Computed values

optB88-vdW//rev-vdW-DF2 gives *AlCl2 → *AlCl + *Cl on the Al/Rh-terminated RhAl(110) facet (remark: the same calculation in rev-vdW-DF2 missed its lab check) an activation barrier relative to the adsorbed reactant of 0.17 eV.

LAK on r2SCAN geometries gives an In atom (bonded to 6 O at 2.10 to 2.43 Å) (the lower in coupling of 2 such) in amorphous InGaZnO4 (pristine, quenched model 6) (remark: such values missed their lab check, which had only other elements; a learned potential made the glass) a nuclear quadrupole interaction constant C_Q(¹¹⁵In) of -166 MHz.

rev-vdW-DF2 predicts that single Li atom on freestanding 1H-NbS2 monolayer with one S vacancy in the top S layer (at the energy maximum along the penetration reaction coordinate) has an energy penalty for distorting the sheet of 3.04 eV.

ωB97M-V//ωB97X-D3(BJ) predicts that the gas-phase dissociative electron attachment e⁻ + iPr-amd → (CH3)2CHNCNCH(CH3)2 + CH3⁻ (parent molecule: the neutral radical of the N,N'-diisopropylacetamidinato ligand) (remark: not checked against measurements) has a thermochemical threshold E_th(0 K) of 1.04 eV.

r2SCAN+rVV10 gives atomic Cl adsorbed on bare monoclinic ZrO2(-111) (0.75 adsorbates per nm²) a shortest Cl-Zr bond length between adsorbate and surface of 2.57 angstrom.

RPBE gives a 3-atom Ag cluster on bare TiC(100) (lowest form found, unreacted with the surface) (remark: the same calculation in r2SCAN+rVV10 missed its lab check) an energy per atom to break the cluster up completely into isolated adatoms on the surface of 0.50 eV, a ΔE for detaching one adatom to infinite separation on the surface of 1.15 eV, an energy per atom relative to the bulk metal of 0.49 eV and a cluster binding energy per atom with respect to atoms in vacuum (> 0 if bound) of 1.53 eV.

r2SCAN with HSE06 band edges predicts that a Co_i center in zinc selenide (ZnSe) (remark: a lower state may be missing) has a zero-phonon energy for electron capture at a centre of charge +2 of 2.00 eV, a relaxation energy E_rel (electron capture, initial charge +2) of 0.58 eV and a FWHM at room temperature of the luminescence from electron capture by a centre of charge +2 of 0.41 eV.

HSE06 band edges on the r2SCAN+rVV10 line-up predicts that a SrRuO3/t-PbTiO3 (P4mm)/SrRuO3 (001) junction with RuO2-terminated electrodes at zero bias (short circuit) (17 cation planes thick, ending in PbO, cubic perovskite SrRuO3 strained to fit the film, abrupt single-domain model, with Ba in place of all the outermost cations at its top interface, polarized toward the top interface) (remark: this method missed its lab check; carriers spilled into the film in r2SCAN+rVV10, so barriers and fields reflect a pinned band edge, not the interface) has a Φ_n (P pointing away from the interface) of 1.63 eV, a φ_Bn at the interface where P points from the film into the electrode of 0.21 eV, a hole barrier Φ_h at the interface with negative bound polarization charge of 1.20 eV and a depth of the valence-band maximum below the electrode Fermi level (P toward the interface) of 2.62 eV.

RPBE//rev-vdW-DF2 predicts that the transfer of one N(CH3)2 group from adsorbed Ta(N(CH3)2)5 to the Al-terminated Al3Ta(110) surface to leave adsorbed Ta(N(CH3)2)4 (remark: the reactant is unbound in this method, so this means little) has an activation barrier relative to the adsorbed reactant of 1.63 eV.

transition-state theory on RPBE//r2SCAN+rVV10 gives the reaction Si2H6(g) → SiH3* + SiH3* (dissociative adsorption; SiH3 goes to the Ge atom and SiH3 to the Si atom) at neighbouring atoms of two dimers in one row (bare Si and bare Ge) on otherwise H-terminated Si(001)-(2×1) (surface supercell of 2.36 nm²) (remark: r2SCAN+rVV10 missed its lab check on barriers) a log10 r (r in s⁻¹ per free site), from the gas phase at 1 Torr and 400 °C of -2.9, a log10 r (r in s⁻¹ per free site), from the gas phase at 1 Torr and 600 °C of -1.8, a log10 r (r in s⁻¹ per free site), from the gas phase at 1 Torr and 800 °C of -1.1 and a log10 r (r in s⁻¹ per free site), from the gas phase at 1 Torr and 1000 °C of -0.5.

DFT (r2SCAN) gives Rh_Si-V_Si pair in rhodium silicide (RhSi) (No. 62) (remark: this method missed its lab check on diffusion in compounds; a lower path may exist) an energy barrier for migration in the a direction, E_m of 1.51 eV, an activation energy for diffusion along a (formation + migration), stoichiometric crystal at 300 °C of 6.38 eV, a b-axis migration barrier of 0.80 eV, an activation energy Q for diffusion ∥ b, defect formation energy plus migration barrier, stoichiometric compound at 300 °C of 5.67 eV, a c-axis migration barrier of 1.51 eV and an E_a of diffusion along [001], formation energy included, stoichiometric material at 300 °C of 6.38 eV.

optB88-vdW//rev-vdW-DF2 predicts that the O-transfer step from adsorbed CH2CO to the Ru(10-11) surface, CH2CO* → CH2C* + O* (remark: not checked against measurements) has a reaction energy E_rxn, non-interacting separate adsorbates of -0.79 eV.

PBE0-D3(BJ)//ωB97X-D3(BJ) gives the gas-phase dissociation GaMe2(NMe3) → GaMe(NMe3) + CH3 (remark: not checked against measurements) a bond dissociation energy (BDE) at 0 K of 1.69 eV.

harmonic transition-state theory on rev-vdW-DF2 gives the NH3 + O → NH2 + OH reaction with all species adsorbed on W(110) (remark: this method missed its lab check on barriers) a log10 k_b (s⁻¹ per site, unit coverages) at 300 °C of 8.5.

DD-RSH-CAM gives an Ir_Al center in ordered In0.125Al0.875N (No. 8) (atomically ordered alloy, substitution at the 4b Wyckoff site, 4 neighbouring N atoms, average site–N distance 1.90 Å) a most positive stable charge state of 2 e.

HSE06 + transition-state theory with a kT/h prefactor predicts that an As dangling bond (backed by one As, one Ga and one In) near the interface of Al2O3 on As-terminated In0.5Ga0.5As(001) (1.3 Å into the In0.5Ga0.5As from interface 1, the upper As-terminated (001) face of In0.5Ga0.5As against Al2O3, total charge +1, reaction: As-H + H on an anion → bare As + H2) (remark: one path at one site in one model; not checked against measurements) has a log10 of the reverse-reaction rate per second with zero-point vibrational energy correction, 125 °C of -1.4 and a log10 of the reverse-reaction rate per second with zero-point vibrational energy correction, 400 °C of 4.6.